CePdGe (Pnma) by r²SCAN -> atomic volume 21 Å³ per atom